At the DFT (PBEsol) level, Pd4AuIn (space group P-1) shows a density of states within about 0.4 eV of the Fermi energy of 0.622 states/eV per atom.
According to r²SCAN+SOC, Rh9V2Ti (space group No. 164) has a density of states within about 0.4 eV of the Fermi energy of 0.664 states/eV per atom.
According to DFT (PBEsol), Rh4IrPtCu6 (space group Cm) has a density of states within about 0.4 eV of the Fermi energy of 1.103 states/eV per atom, a Hill-averaged shear modulus GH of 84.28 GPa, an E_Hill of 225.0 GPa, a largest normal-mode wavenumber at the simulation cell's Brillouin-zone center of 260.9 1/cm, a polycrystalline Poisson's ratio ν (Hill average) of 0.335 and a longitudinal wave velocity of the polycrystalline aggregate of 5.148 km s⁻¹.
According to AM05, Zn3Ni2Pd (space group No. 123) has a density of states within about 0.4 eV of the Fermi energy of 0.375 states/eV per atom.
At the r²SCAN+SOC level, SnGe (space group F-43m) shows a density of states within about 0.4 eV of the Fermi energy of 0.040 states/eV per atom.
According to DFT (r2SCAN), Nb6CN5 (space group No. 187) has a density of states within about 0.4 eV of the Fermi energy of 0.279 states/eV per atom.
According to optB88-vdW, ordered Hf1.5Zr0.5S (space group No. 164) has a density of states within about 0.4 eV of the Fermi energy of 0.354 states/eV per atom.
At the DFT (PBEsol) level, InRh2Fe (space group No. 166) (remark: not the ground state) shows a density of states within about 0.4 eV of the Fermi energy of 0.928 states/eV per atom, a largest normal-mode wavenumber at the simulation cell's Brillouin-zone center of 218.6 1/cm and a maximum site-projected spin moment of 3.309 μ_B.
At the DFT (r2SCAN) level, PtIr3Nd2 (space group No. 166) shows a density of states within about 0.4 eV of the Fermi energy of 1.379 states/eV per atom, a spin polarisation near the Fermi level of 63.86 %, a maximum site-projected spin moment of 3.349 μ_B and a ΔE_mix vs. Fd-3m NdPt2 and Fd-3m NdIr2 of -1.309 meV atom⁻¹.
At the DFT (r2SCAN) level, BiIn3Ba (space group No. 42) shows a density of states within about 0.4 eV of the Fermi energy of 0.412 states/eV per atom.
At the DFT (LDA) level, AuCuF4 (space group No. 12) shows a density of states within about 0.4 eV of the Fermi energy of 0.521 states/eV per atom and a maximum site-projected spin moment of 0.000 μ_B.
At the optB86b-vdW level, SrCu2O3 (space group Pmmn) (-1.5% uniaxial strain along [001]) shows a density of states within about 0.4 eV of the Fermi energy of 0.303 states/eV per atom.
At the r²SCAN+SOC level, Al2In4N5Sb (space group No. 156) (remark: doubtful) shows a density of states within about 0.4 eV of the Fermi energy of 0.125 states/eV per atom.
According to hybrid DFT (HSE06), Ga3ZnN4 (space group No. 215) has a density of states within about 0.4 eV of the Fermi energy of 0.388 states/eV per atom, a largest normal-mode wavenumber at the simulation cell's Brillouin-zone center of 681.2 1/cm and a ΔE_mix vs. F-43m ZnN and F-43m GaN of 24.32 meV atom⁻¹.
At the HISS level, MoHfGe (space group No. 62) (+1% biaxial strain in the (010) plane, other dimensions held) shows a density of states within about 0.4 eV of the Fermi energy of 0.303 states/eV per atom, a strain energy per atom of 4.753 meV atom⁻¹ and a direction-averaged in-plane stress σip (positive for tension) of 4.444 GPa.
At the hybrid DFT (HSE06) level, Sn4Ge3PbSi2 (space group R3m) shows a density of states within about 0.4 eV of the Fermi energy of 0.067 states/eV per atom and a ΔE_mix vs. R3m Sn4Ge3Si3 and R3m Sn4Ge3Pb3 of 34.20 meV atom⁻¹.